Simulation summary

transition-state theory on r2SCAN+rVV10 gives the reaction F* + Hf(NMe2)4 → NMe2* + HfF(NMe2)3 (Hf(NMe2)4 = tetrakis(dimethylamido)hafnium) on a-HfO₂ with 6.7 F/nm² (1.19 nm² slab cell, gas phase at 10 Pa) (remark: not checked against measurements; one patch of a glass that a learned potential made; the slab has a lower form) an EA (Arrhenius) for volatile product desorption at 250 °C of 2.14 eV, a log10 of the prefactor of desorption of the gaseous product in s⁻¹ at 250 °C of 21.4 and a common logarithm of k_des in s⁻¹ for the volatile product at 250 °C of 0.8.